Compound	Symmetry	Case	Functional	Result
Y4Sc2AlInN8	Pm	-	PBE	average distance between Al and its 6 nearest neighbours 2.228 Å; average distance between In and its 6 nearest neighbours 2.348 Å
ZnGeN2	R3m	Si-for-N substitution (Si_N) (next to 1 Ge and 3 Zn), -0.8% biaxial strain in the (0001) plane (indexed on the ordered cell), 1 in 14	PBEsol	a-axis lattice constant 3.158 Å; lattice parameter c 16.25 Å; mean distance between the dopant and its 4 nearest neighbours 2.239 Å; relative variation of the volume per atom 2.783 %
AlB4P5	Cm	neutral B monovacancy (V_B) (site 3 of 4), 30-atom supercell	PBE	calculated widest band gap in the vicinity of the Fermi level 0.617 eV; calculated ε(lowest unoccupied) − ε(highest occupied) 0.000 eV
InAlAsSb	R3m	(11-20) facet, d_slab = 8.8 Å	SCAN	valence band maximum below the vacuum level 5.13 eV